Computed values

Calculations on aqueous [Fe(NO3)3(H2O)2] (pentagonal bipyramidal, sextet, ligand bound by 5 O; ligand, in any protonation state: nitrate) with B3LYP-D4/C-PCM with no outer waters yield a shortest bond length from Fe to the ligand's O of 2.003 Å, a longest bond length from Fe to the ligand's O of 2.192 Å, a shortest bond length from Fe to water of 2.058 Å and a longest bond length from Fe to water of 2.069 Å.